DFT results

We ran r²SCAN on HfV4Se10 (P-3m1) and found that its DOS within ~0.4 eV of EF is 0.541 states/eV per atom, its spin polarization around the Fermi energy is 78.05 % and its largest atomic spin magnetic moment is 1.379 μ_B.

We ran GGA-PBEsol on La2 Ru3 Si6 Y1 (C2/m, #12) and found that its formation enthalpy is -0.78 eV/atom.

When Ga2 Ni2 Sn1 (P-3m1, #164) (-4.5% biaxial strain parallel to (0001)) is calculated with r²SCAN, the frequency of the lowest Γ-point optical mode (negative values denote imaginary frequencies) is 135.5 cm^-1.

When ordered MoS0.75Se0.25Te (P3m1, #156) (+1.6% biaxial strain parallel to (0001)) is calculated with r2SCAN+rVV10, the strain component in the direction normal to (0001) is -0.850 %.